β-Si3N4(0001) (6.0 NH2/nm², 6.0 NH/nm²), N atom (in C4H15HfN4; bonded to 2 C and Hf; one of 2 alike) of the adsorbed product of the step N-Hf(NMe2)3* + N2H4 → N-Hf(NMe2)2(NHNH2)* + HNMe2 (earlier: Hf(NMe2)4 binds at N-H and loses NMe2 as HNMe2), coverage 0.67 per nm² by PBEsol ΔSCF on r2SCAN+rVV10 geometries (remark: its lab check passed, but had no case like this; the product may have lower forms) → N 1s XPS binding energy referred to the vacuum level of the surface before adsorption and calibrated to a single measured peak 401.43 eV, N 1s chemical shift referenced to the substrate's own N 1s line 0.88 eV
bare RuAl(110), N atom (bonded to 2 C and Si, and to Ru of the surface) of intact adsorbed SiMe3(NMe2), coverage 1.00 per nm² by PBEsol ΔSCF on r2SCAN+rVV10 geometries (remark: its lab check passed, but had no case like this) → binding energy of the N 1s photoemission line (zero at the Fermi level, calibrated using one measured line) 399.45 eV
hydroxylated monoclinic HfO2(-111), with 2.3 terminal OH and 2.3 bridging OH per nm², N atom (bonded to N and O) of intact adsorbed N2O, coverage 0.76 per nm² by HSE06 ΔSCF on r2SCAN+rVV10 geometries (remark: its lab check passed, but had no case like this; less sure, as electrons probably drifted into a level that the hole pulls down) → N 1s XPS binding energy referred to the vacuum level of the surface before adsorption and calibrated to a single measured peak 411.42 eV
bare Si(100) in the p(2×2) buckled-dimer reconstruction, N atom (in C4H13N2Si; bonded to 2 C and Si) of reacted SiH(NMe2)3 (split into C4H13N2Si (on Si) and C2H6N (on Si)), coverage 0.85 per nm² by HSE06 ΔSCF on r2SCAN+rVV10 geometries (remark: its lab check passed, but had no case like this; other products may be lower) → N 1s XPS binding energy referred to the vacuum level of the surface before adsorption and calibrated to a single measured peak 404.22 eV
α-cristobalite SiO2(101) surface with 4.9 single silanol groups per nm², N atom (in C9H24HfN3; bonded to 2 C and Hf; one of 3 alike) of the adsorbed product of the step O-H* + Hf(NEtMe)4 → O-Hf(NEtMe)3* + HNEtMe, coverage 0.61 per nm² by HSE06 ΔSCF on r2SCAN+rVV10 geometries (remark: its lab check passed, but had no case like this; the product may have lower forms) → N 1s XPS binding energy referred to the vacuum level of the surface before adsorption and calibrated to a single measured peak 402.99 eV
clean W(110), N atom (in C6H18N3Ti; bonded to 2 C and Ti, and to W of the surface; one of 2 alike) of the adsorbed product of the step Ti(NMe2)4 → Ti(NMe2)3* + NMe2*, coverage 0.88 per nm² by PBEsol ΔSCF on r2SCAN+rVV10 geometries (remark: its lab check passed, but had no case like this; the product may have lower forms) → binding energy of the N 1s photoemission line (zero at the Fermi level, calibrated using one measured line) 398.61 eV
clean Ru(0001), N atom (bonded to 3 C, and to Ru of the surface; one of 2 alike) of intact adsorbed 1,3-dimethylimidazol-2-ylidene, coverage 0.99 per nm² by r2SCAN ΔSCF on r2SCAN+rVV10 geometries (remark: its lab check passed, but had no case like this) → binding energy of the N 1s photoemission line (zero at the Fermi level, calibrated using one measured line) 400.18 eV
bare θ-TaN(0001), ending in Ta by r2SCAN ΔSCF on r2SCAN+rVV10 geometries (remark: its lab check passed, but had no case like this) → N 1s XPS binding energy in the bulk interior, Fermi-level referenced and calibrated to a single measured line 397.90 eV
amorphous InGaZnO4 surface with OH at an areal density of 6.9 nm⁻², N atom (in a molecule with no bond to the surface; bonded to H and 2 Si; accepting an H bond from O, donating an H bond to O) of intact adsorbed SiMe3(NHSiMe3), coverage 0.86 per nm² by PBEsol ΔSCF on r2SCAN+rVV10 geometries (remark: its lab check passed, but had no case like this; one small patch, and a learned potential made the glass; the surface is metastable, as it has a lower form) → N 1s XPS binding energy referred to the vacuum level of the surface before adsorption and calibrated to a single measured peak 402.60 eV
bare CoSi2(111), ending in a Si-Co-Si trilayer, N atom (bonded to 2 C and Hf) of intact adsorbed Hf(NMe2)4, coverage 0.91 per nm² by r2SCAN ΔSCF on r2SCAN+rVV10 geometries (remark: its lab check passed, but had no case like this; the hole is probably overscreened in this small cell) → binding energy of the N 1s photoemission line (zero at the Fermi level, calibrated using one measured line) 398.16 eV
bare (0001) surface of α-Al2O3, N atom (in C2H6N; bonded to 2 C, and to Al of the surface) of the adsorbed product of the step SiMe3(NMe2) → SiMe3* + NMe2*, coverage 0.73 per nm² by HSE06 ΔSCF on r2SCAN+rVV10 geometries (remark: its lab check passed, but had no case like this; the product may have lower forms) → N 1s XPS binding energy referred to the vacuum level of the surface before adsorption and calibrated to a single measured peak 401.35 eV
bare TiN(100), N atom (in C2H6N; bonded to 2 C, and to Ti of the surface) of the adsorbed product of the step SiMe2(NMe2)2 → SiMe2(NMe2)* + NMe2*, coverage 0.86 per nm² by PBEsol ΔSCF on r2SCAN+rVV10 geometries (remark: its lab check passed, but had no case like this; the product may have lower forms) → binding energy of the N 1s photoemission line (zero at the Fermi level, calibrated using one measured line) 397.92 eV, N 1s chemical shift referenced to the substrate's own N 1s line 0.49 eV
clean Mo(110), N atom (bonded to 2 C and Zr) of intact adsorbed Zr(NMe2)4, coverage 0.89 per nm² by r2SCAN ΔSCF on r2SCAN+rVV10 geometries (remark: its lab check passed, but had no case like this; the hole is probably overscreened in this small cell; a charge-transfer final state, so the main line may lie higher) → binding energy of the N 1s photoemission line (zero at the Fermi level, calibrated using one measured line) 398.22 eV
ZrO2(-111) (monoclinic, clean surface), N atom (bonded to 2 C and Hf; one of 2 alike) of intact adsorbed Hf(NMe2)4, coverage 0.75 per nm² by PBEsol ΔSCF on r2SCAN+rVV10 geometries (remark: its lab check passed, but had no case like this) → N 1s XPS binding energy referred to the vacuum level of the surface before adsorption and calibrated to a single measured peak 402.46 eV
clean Cu(111), N atom (in C2H6N; bonded to 2 C, and to 2 Cu of the surface) of the adsorbed product of the step Ti(NMe2)4 → Ti(NMe2)3* + NMe2*, coverage 1.14 per nm² by PBEsol ΔSCF on r2SCAN+rVV10 geometries (remark: its lab check passed, but had no case like this; the product may have lower forms) → binding energy of the N 1s photoemission line (zero at the Fermi level, calibrated using one measured line) 397.95 eV
bare Pnma-NiSi(010) (shortest cell edge along b), N atom (bonded to N and O, and to Si of the surface) of intact adsorbed N2O, coverage 0.89 per nm² by RPBE ΔSCF on r2SCAN+rVV10 geometries (remark: its lab check passed, but had no case like this; the thin slab distorts; the surface is metastable, as it has a lower form; at best metastable, as a reacted form is lower; a bond of the surface opens) → binding energy of the N 1s photoemission line (zero at the Fermi level, calibrated using one measured line) 399.55 eV
clean (10-10) surface of AlN, surface N atom (bonded to 3 Al, and to In of the adsorbate; level with the adsorbate-free surface's top heavy atom; one of 2 alike) beside reacted InMe3 (split into CH3In (on N) and 2 × CH3 (on Al)), coverage 1.08 per nm² by HSE06 ΔSCF on r2SCAN+rVV10 geometries (remark: its lab check passed, but had no case like this; other products may be lower) → N 1s XPS binding energy referred to the vacuum level of the surface before adsorption and calibrated to a single measured peak 400.94 eV, N 1s chemical shift referenced to the substrate's own N 1s line -0.19 eV
hexagonal La2O3 with a bare (0001) surface, N atom (in C6H18HfN3; bonded to 2 C and Hf; one of 2 alike) of the adsorbed product of the step Hf(NMe2)4 → Hf(NMe2)3* + NMe2*, coverage 0.83 per nm² by r2SCAN ΔSCF on r2SCAN+rVV10 geometries (remark: its lab check passed, but had no case like this; the product may have lower forms; a little less sure, as it converged slowly) → N 1s XPS binding energy referred to the vacuum level of the surface before adsorption and calibrated to a single measured peak 401.48 eV
clean Rh(111), N atom (in C8H24N4Ta; bonded to 2 C and Ta, and to Rh of the surface; one of 2 alike) of reacted Ta(NMe2)5 (split into C8H24N4Ta (on Rh) and C2H6N (on Rh)), coverage 1.01 per nm² by RPBE ΔSCF on r2SCAN+rVV10 geometries (remark: its lab check passed, but had no case like this; other products may be lower) → binding energy of the N 1s photoemission line (zero at the Fermi level, calibrated using one measured line) 398.40 eV
bare Ge(100) in the p(2×2) buckled-dimer reconstruction, N atom (bonded to 2 H and C, and to Ge of the surface) of intact adsorbed aniline, coverage 0.78 per nm² by HSE06 ΔSCF on r2SCAN+rVV10 geometries → N 1s XPS binding energy referred to the vacuum level of the surface before adsorption and calibrated to a single measured peak 405.89 eV